Computed values

| Compound | Symmetry | System | Method | Remark | Result |
|---|---|---|---|---|---|
| amorphous Al2O3 on amorphous SiO2 | - | O atom (bonded to 2 Al at 1.74 to 1.75 Å with an angle of 107°; 3.7 Å from the defect's centre; 5.4 Å into the amorphous Al2O3 from the interface) at interstitial H (charge -1; 5.4 Å into the amorphous Al2O3 from the interface) in a stack | PBEsol ΔSCF on HSE06 geometries | atoms' shifts narrowly missed their lab check; one small model of the interface; includes a wider rearrangement of the stack; atoms move off their sites | core-level O 1s binding-energy shift (relative to the same atom without the defect) -0.23 eV; initial-state part of the O 1s shift (relative to the same atom without the defect) -0.23 eV; final-state (screening) part of the O 1s shift (relative to the same atom without the defect) 0.00 eV |
| reaction YCl3(AsH3)(g) + e⁻ → YCl3⁺(g) + AsH3(g) + 2e⁻ | - | - | B2GP-PLYP-D3(BJ)//ωB97X-D3(BJ) | not checked against measurements | thermochemical threshold energy at 0 K 11.48 eV |
| alpha-quartz SiO2 | P3221, #154 | nearest-neighbor B_Si–H_i pair, μ_tot(q = -1) = 1 μB, μ_tot(q = -2) = 0 μB | HISS | one charge is never the lowest (negative U); it has rearranged away from the named sites; the pair isn't bound at some charges | mass-weighted displacement ΔQ between the charge states (-1/-2) 4.54 amu^½ Å; largest displacement of an atom between the charge states (-1/-2) 0.61 Å |
| CCHCHCHCHC surface species on a Mo5Si3(110) slab with silicon termination | - | - | rev-vdW-DF2 | this method missed its lab check | formation energy (against CH4(g) and H2(g)) 6.69 eV |
| underdense amorphous InGaZnO4 of density 5.53 g/cm³ | - | O atom (neighbours Ga at 1.83 Å (which has 4 O), Zn at 1.91 Å (3 O), Zn at 1.91 Å (4 O); 2.93 Å from the defect) at an O vacancy holding two H (charge +1; as two H on metals; the missing O was bonded to 1 Ga and 2 Zn; nearest metals Zn at 1.8 Å, Ga at 2.2 Å, Zn at 2.5 Å, Zn at 3.3 Å and Ga at 3.7 Å) | LAK on r²SCAN geometries | a learned potential made the glass; the structure isn't a minimum in HSE06; this form is never the stable one in HSE06 | isotropic ¹⁷O hyperfine coupling -12.3 MHz; principal ¹⁷O hyperfine value (smallest in size) 0.0 MHz; principal ¹⁷O hyperfine value (middle in size) 0.4 MHz; principal ¹⁷O hyperfine value (largest in size) -37.4 MHz |
| clean Cu(111) surface | - | reaction HfCp(NMe2)3 → C11H22HfN3* + H* (by C-H scission; HfCp(NMe2)3 = (cyclopentadienyl)tris(dimethylamido)hafnium) at a full inhibitor layer of pyrrole (bound by pyrrole → C4H4N* + ½ H2; 4.0 per nm²), slab cell with a surface area of 1.48 nm² | rev-vdW-DF2//r²SCAN+rVV10 | not checked against measurements; an unconfirmed saddle; the inhibitors move aside, over an unknown barrier | transition-state energy (relative to the separated reactants) 0.31 eV; activation barrier (from the adsorbed state) 1.14 eV; shift of the transition-state energy by the inhibitor (inhibited less uninhibited surface, each at its best site) 0.66 eV |
| manganese–lutetium neutral-atom pair in isolation | - | lowest-energy state found, classical scattering from the repulsive branch, as a function of c.m. collision energy | scalar-relativistic r²SCAN | not checked against measurements | momentum-transfer cross section (at 100 eV) 3.78 Å²; momentum-transfer cross section (at 300 eV) 2.50 Å²; momentum-transfer cross section (at 1000 eV) 1.47 Å²; momentum-transfer cross section (at 3000 eV) 0.813 Å² |
| bixbyite In2O3 | Ia-3, #206 | Mg_In defect, charge -1, on the In site with 6 O at 2.18 Å, atom: In with 6 O at 2.14 to 2.23 Å, 3.3 Å from the defect | r²SCAN ΔSCF | such values missed their lab check, which had only other elements | core-level In 3d binding-energy shift (relative to the same site in the perfect crystal) -0.43 eV; core-level In 3d binding-energy shift (relative to the mean over In's sites in the perfect crystal) -0.42 eV; initial-state part of the In 3d shift (relative to the same site in the perfect crystal) -0.43 eV; final-state (screening) part of the In 3d shift (relative to the same site in the perfect crystal) 0.00 eV |
| cubic SrNbO3 | - | structure optimized with r2SCAN | PBEsol | - | mean Fermi velocity 7.03 ×10⁵ m/s |
| gaseous IrClBr3 | - | name: tribromochloroiridium | ωB97X-D3(BJ) | a ground state's spin is unsure | Ir-Cl distance 2.223 Å; shortest Ir-Br distance (center to ligand) 2.317 Å; longest Ir-Br distance (center to ligand) 2.350 Å; smallest Br-Ir-Br angle 100 degrees; largest Br-Ir-Br angle 103 degrees; smallest Br-Ir-Cl angle 102 degrees |
| GaSb | - | As_Ga defect | HSE06 | an unsure finite-size correction; spin-orbit coupling matters here, and is left out | transition level above valence band (+1/0) 0.44 eV; transition level below conduction band (+1/0) 0.44 eV |
| clean (100)-oriented TiN surface | - | (1-ethyl-1,4-cyclohexadiene)(ethylbenzene)ruthenium adsorbed on a full inhibitor layer of acetylacetone (enol) (bound by Hacac → C5H7O2* + ½ H2; 3.4 per nm²), 10 Pa gas pressure, 1.78 nm² cell | transition-state theory on optB88-vdW//r²SCAN+rVV10 | not checked against measurements; with estimated vibrations | log10 of the equilibrium fractional coverage by the intact molecule, ignoring reactions (250 °C) -7.5 |
| the gas-phase reaction HfCpCl3 + Si(OCH3)(OSiH3)3 → Hf(CH3O)Cl3 + Si(OSiH3)3(cyclo[CHCHCHCHCH]) | - | second reactant: a molecular model of a methoxy group; surface modeled: silica | PBE0-D3(BJ)//ωB97X-D3(BJ) | not checked against measurements; another of the model's groups binds in the highest saddle, which may lie too low | activation enthalpy at 298 K (from separated reactants, singlet path) 149.4 kJ/mol |
| In-Ga-Zn oxide (amorphous, 2:1:3 metal atomic ratio) | - | H atom (neighbours Zn at 1.62 Å (which has 3 O), Zn at 1.71 Å (3 O); nearest O at 2.58 and 2.71 Å) at an O vacancy holding one H (charge 0; as H on metal; the missing O was bonded to 2 In and 2 Zn; nearest metals Zn at 1.9 Å, In at 2.0 Å, Zn at 2.0 Å, In at 2.5 Å and In at 3.5 Å) | LAK on r²SCAN geometries | not checked against measurements; a learned potential made the glass; it may ionize in a larger cell; this form is never the stable one in HSE06 | isotropic ¹H hyperfine coupling 69 MHz; principal ¹H hyperfine value (smallest in size) 67.6 MHz; principal ¹H hyperfine value (middle in size) 68.2 MHz; principal ¹H hyperfine value (largest in size) 71.3 MHz |
| clean Mo(110) surface | - | Si atom (bonded to 3 Cl and Si; one of 2 alike) of intact adsorbed Si2Cl6, coverage = 0.89/nm2 | PBEsol ΔSCF on r²SCAN+rVV10 geometries | not checked against measurements; at best metastable, as a reacted form is lower | core-level Si 2p3/2 binding-energy shift (relative to Si bonded to 3 Cl and Si in gaseous Si2Cl6, after adding the adsorbate-free surface's work function) -1.95 eV |
| the gas-phase reaction Ti(OMe)4(py) → Ti(OMe)4 + pyridine | - | py: pyridine | a collision-limit estimate on CCSD(T)//PBE0-D3(BJ) | not checked against measurements | log10 of an upper bound on the high-pressure rate constant in s⁻¹ (200 °C) 12.2 |
| Si | - | Ir_i defect, μ_tot(q = +1) = 0 μB, μ_tot(q = 0) = 1 μB | r2SCAN | the spin is unsure; such energies were too low in their lab check | vertical emission energy if radiative (electron capture at charge +1) 0.60 eV; vertical photoionization energy (electron release from charge 0) 0.75 eV; vertical photoionization energy (hole release from charge +1) 0.17 eV |
| an isolated pair of neutral Ga and Sr atoms | - | lowest electronic state found, relative to the separate atoms | scalar-relativistic Hartree-Fock | not checked against measurements | interaction energy (0.6 Å apart) 1064.3 eV; interaction energy (0.7 Å apart) 587.1 eV; interaction energy (0.8 Å apart) 345.4 eV; interaction energy (0.9 Å apart) 216.5 eV; interaction energy (1 Å apart) 142.3 eV; interaction energy (1.1 Å apart) 96.18 eV |
| In-Ga-Zn oxide (amorphous, 2:2:1 metal atomic ratio) | - | In atom (bonded to 6 O at 2.08 to 2.47 Å), undefected host, quenched structure no. 1 | r2SCAN | such values missed their lab check, which had only other elements; a learned potential made the glass | quadrupole coupling C_Q of ¹¹⁵In -179 MHz; field-gradient asymmetry η 0.72 |
| an adatom of O on free-standing monolayer 1T-ZrS2 | - | - | rev-vdW-DF2 | the same atoms are lower as another defect; not checked against measurements | binding energy of the free neutral atom to the sheet (positive if bound) 3.78 eV |
| Nb | Im-3m | H trapped at a vacancy, vacancies in equilibrium, under 1 bar of H2, if no compound forms | PBEsol on rescaled r²SCAN geometries | not checked against measurements | log10 of the solubility in H atoms per host atom (100 °C) -29.3; log10 of the solubility in H atoms per host atom (400 °C) -17.3; log10 of the solubility in H atoms per host atom (800 °C) -11.7 |
| amorphous In-Zn-O with In:Zn = 1:5 | - | Zn atom (bonded to 4 O; 3.13 Å from the defect) at an O vacancy holding one H (charge +1; as H on metal; the missing O was bonded to 4 Zn; nearest metals Zn at 1.9 Å, Zn at 2.0 Å, Zn at 2.0 Å, Zn at 2.8 Å and Zn at 3.1 Å) | r2SCAN | not checked against measurements; a learned potential made the glass; without the cell's charged background, about 0.2 eV higher per unit of positive charge; with the core hole its sign may differ | initial-state Zn 1s binding-energy shift (relative to its element's mean in the defect-free film) -0.17 eV; initial-state Zn 1s binding-energy shift (relative to the same atom without the defect) 0.02 eV |
| free-standing (100)-cut slab of Pbca TiO2 (brookite) containing 6 layers of metal atoms | - | 1 adsorbed HCl per face per 28 Å² surface unit cell, indices based on a 9.2 × 5.4 × 5.1 Å unit cell | HSE06 on r²SCAN+rVV10 geometries | not checked against measurements; sensitive to the arrangement of H; the k-mesh can miss a band edge | ionisation energy (mean of both faces) 9.16 eV; electron affinity (mean of both faces) 5.42 eV; calculated band gap (counting any surface states) 3.73 eV |
| clean amorphous Al2O3 surface | - | reaction Al(Me2amd)2* + H(Me2amd)(g) → Al(Me2amd)3* + H* (on O) (Me2amd = N,N'-dimethylacetamidinate) at a top Al atom (originally bonded to 3 O), A = 1.11 nm² per surface cell | rev-vdW-DF2//r²SCAN+rVV10 | not checked against measurements; a state may be metastable; crowded by its periodic images; one patch of a glass that a learned potential made | reaction energy of the ligand's uptake -0.52 eV |
| the reactant complex of the gas-phase ligand exchange Co(tmeda)Cl2 + AlH3 → CoH(tmeda)Cl + AlH2Cl | - | quartet; tmeda: tetramethylethylenediamine | PBE0-D3(BJ)//ωB97X-D3(BJ) | not checked against measurements | enthalpy at 298 K relative to the separated reactants -102.7 kJ/mol |
| binding of C3H10N2 to [Ga(H2O)6]³⁺ in water to give [Ga(C3H10N2)(H2O)4]³⁺ and 2 H2O | - | ligand, in any protonation state: 1,3-diaminopropane | ωB97M-V/SMD//B3LYP-D4 with 12 explicit outer waters | this method missed its lab check; the method's mean absolute error on like measurements is 1.8 log units | log10 of the binding constant at 25 °C 10.0; standard Gibbs energy of reaction at 25 °C -57.3 kJ/mol |
| gaseous RuI(CO)2 | - | name: dicarbonyliodoruthenium | ωB97M-V//ωB97X-D3(BJ) | - | I 5p share of the orbital emptied by vertical ionization 75 %; Ru 4d share of the orbital emptied by vertical ionization 16 %; C 2p share of the orbital emptied by vertical ionization 4 %; root-mean-square radius of the orbital emptied by vertical ionization 2.0 Å |
| monoclinic HfO2 | P21/c, #14 | Pb_Hf defect, μ_tot(q = -1) = 1 μB, μ_tot(q = -2) = 0 μB | r2SCAN | one charge is never the lowest (negative U); this method missed its lab check | transition level above valence band (-1/-2) 2.37 eV; transition level below conduction band (-1/-2) 2.22 eV |
| polar orthorhombic Hf0.5Zr0.5O2 whose cation sites are 6.25% Al and 6.25% Gd, with 3.12% of the O sites vacant to compensate | - | fully relaxed, one Hf14Zr14Al2Gd2O62 special quasirandom structure (SQS), single-domain, x_1 along the long axis and x_3 along P, with P referenced to fluorite | LDA | not checked against measurements | elastic constant C44 40 GPa; elastic constant C55 47 GPa; elastic constant C66 88 GPa |
| amorphous In-Ga-Zn oxide (In:Ga:Zn = 3:1:2) | - | O atom (bonded to 3 In; to 3 In and 1 Zn without the defect; 3.56 Å from the defect) at interstitial H (charge +1; as a hydroxyl; nearest metals Zn at 2.2 Å, Ga at 2.5 Å, In at 2.6 Å, In at 2.9 Å and In at 2.9 Å) | HSE06 on r²SCAN geometries | such values missed their lab check; a learned potential made the glass | quadrupole coupling C_Q of ¹⁷O 4.18 MHz |
| ZrO2(-111) (monoclinic, fluorinated surface, 18.0 F/nm²) | - | reaction ZrH* + F* + H2(g) → ZrH2* + HF(g) at a top Zr atom (originally bonded to already come out onto the surface, 6.4 Å from its site, and has 6 F), 1.33 nm² cell of a rebuilt version of the surface | ωB97M-V//r²SCAN+rVV10 | not checked against measurements; includes a rearrangement of the surface; the surface has many rebuilt forms, and lower ones may exist; the surface is metastable, as it has a lower form | reaction energy of the ligand's uptake 1.88 eV |
| reaction SiI2CH2CHCH2* → CH2CHCH2* + SiI2* on Si-terminated IrSi(011) (axes b < a < c) | - | - | harmonic transition-state theory on optB88-vdW//rev-vdW-DF2 | the same calculation in rev-vdW-DF2 missed its lab check on barriers | log10 of the forward rate constant in s⁻¹ (200 °C) -0.2; log10 of the forward rate constant in s⁻¹ (300 °C) 2.3; log10 of the forward rate constant in s⁻¹ (400 °C) 4.0; log10 of the backward rate constant in s⁻¹ (300 °C, per site at unit coverages) -0.5 |